{"formula": "GeSi₂N₄", "sg": "#6", "case": "under uniaxial strain of +1.6% in the [100] direction", "xc": "DFT (PBEsol)", "longest distance from N to its first shell of neighbours [Å]": 1.844}